Calculated properties

Formula & Symmetry & Method & Electron effective mass m* [m₀] \\
\hline
Pd(AsF$_6$)Br & P1 & r2SCAN+rVV10 & 0.27 \\
KBaSbO4 & I4mm & r2SCAN & 0.56 \\